Simulation summary

[revTPSS] orthorhombic TiCoIr [Imma, #74] (remark: doubtful: it includes the strain energy of another functional's geometry): energy of mixing from TiCo2 and TiIr2 in the Fd-3m structure = -94.21 meV/atom